Calculated properties

intermetallic BaCa₂Bi₂ (P3̄m1) / DFT (PBEsol) / electron effective mass m*: 0.48 m_e
Hg₂Zn₂STe₃ (Pm) / hybrid DFT (HSE06) / volume: 29.7 Å^3/atom